At the HSE06 level, CaTlBr3 [P21/m] shows a conduction-band effective mass of 0.59 m_0. According to r²SCAN, a neutral Ge vacancy (next to 2 Ge, 3 Si and 5 W) in W4MoGe5Si5 [Cm] (30-atom cell) has an average outward breathing displacement of the defect's nearest neighbours of -0.056 Å and a maximum atomic displacement in the host lattice of 0.205 Å. According to vdW-DF, the point defect V$_\text{Ni}^{×}$ (10-fold site) in monoclinic LaNb$_2$Ni$_9$ [C2/m, No. 12] (36-atom cell) has a DOS near E$_F$ (about ±0.4 eV) of 1.126 states/eV per atom. At the PBEsol level, cubic Hf$_2$CuGa(110) surface [Fm$\bar{3}$m, No. 225] (4.6 Å film) shows a specific surface energy of 1.90 J m-2. According to PET-OMAD-S (machine-learned potential), orthorhombic GaAlBAs$_3$(100) surface [Imm2, No. 44] (11.3 Å film) has a specific surface energy of 0.67 J m-2. According to BEEF-vdW, MgLaSc₂Pd₄ [R-3m, #166] has a DOS near E$_F$ (about ±0.2 eV) of 0.692 states/eV per atom. At the BLYP level, rhombohedral InGa$_4$PSb$_4$(11$\bar{2}$0) surface [R3m, No. 160] (4.3 Å film) shows a calculated minimum vertical band gap of 1.530 eV. At the HSE06 level, Nb2WCN2 [P-6m2] shows a DOS near E$_F$ (about ±0.4 eV) of 0.164 states/eV per atom. At the EAM (force field) level, tetragonal Ag$_5$Al$_4$ [I4/mmm, No. 139] (remark: without LO-TO splitting) shows a maximum zone-center phonon frequency (no LO-TO splitting) of 254 cm^-1. At the PBEsol level, rhombohedral Pt$_2$PdSi$_4$(11$\bar{2}$0) surface [R$\bar{3}$m, No. 166] (9.6 Å film) shows a DOS near E$_F$ (about ±0.2 eV) of 0.299 states/eV per atom. At the r²SCAN level, a (10-10) film of Ti6Bi2P (about 12 Å thick (on the ordered crystal's own axes), with Ta for the outermost Ti) shows a DOS near E$_F$ (about ±0.2 eV) of 0.720 states/eV per atom. According to HSE06, tetragonal Ni$_3$Sb(100) surface [I4/mmm, No. 139] (3.7 Å film) has a DOS near E$_F$ (about ±0.2 eV) of 0.463 states/eV per atom.